Q: What does band alignment (HSE06, as a correction to r2SCAN+rVV10) give for the (110) ordered Mg₀.₇₅Zn₀.₂₅Te surface in No. 121 (against: water)?
A: The margin for making hydrogen at pH 7 by HSE06 is 0.81 eV, the margin for making oxygen at pH 7 by HSE06 is 0.94 eV and the limiting margin for splitting neutral water by HSE06 at the most stable face is 0.81 eV.

Q: What does r²SCAN give for BaO₄SrTi in No. 62?
A: The bulk modulus is 122 GPa.